DFT-HSE06 predicts that Fe in an interstitial position in w-AlN (charge state +2) has an on-site force constant of Fe (softest direction) of 22.4 eV/Å², an on-site force constant of Fe (intermediate direction) of 30.0 eV/Å² and an on-site force constant of Fe (stiffest direction) of 30.0 eV/Å².
DFT-PBEsol gives Fe substituting for Sn in rutile SnO₂ (P4₂/mnm, no. 136) (+1 charge state with 3 unpaired e⁻) (remark: sensitive to a small gap between the defect's levels) an on-site force constant of Fe (softest direction) of 18.3 eV/Å², an on-site force constant of Fe (intermediate direction) of 20.4 eV/Å² and an on-site force constant of Fe (stiffest direction) of 29.2 eV/Å².